When Mg2MnVO6 in P1 is calculated with r2SCAN+U, the E above hull is 96 meV atom⁻¹ and the D_calc is 4.18 g/cm³.